crystal, method, remark, transition-state C–H bond length for the bond being broken [Å], "imaginary frequency of the transition state (magnitude, rigid slab) [cm⁻¹]", Bader charge on the adsorbate in the transition state (net) [e], zero-point energy correction to the forward activation energy [eV]
"loss of one H atom from adsorbed CH2 to the Si/Ti-terminated Ti5Si3(0001) surface, leaving CH* and H*", rev-vdW-DF2, the program warned about an electronic state, 1.58, 930, -1.45, -0.09